First-principles data

[LAK on r²SCAN geometries] low-density amorphous structure of InGaZnO4 at 5.53 grams per cubic centimetre, O atom (bonded to 1 Ga and 3 Zn; 3.66 Å from the defect) at an O vacancy holding two H (charge 0; as two H on metals; the missing O was bonded to 1 Ga and 2 Zn; nearest metals Zn at 1.7 Å, Ga at 2.2 Å, Zn at 2.6 Å, Zn at 3.3 Å and Ga at 3.7 Å) (remark: such values missed their lab check; a learned potential made the glass; includes a lasting rearrangement of the glass): ¹⁷O quadrupolar coupling constant C_Q = 2.01 MHz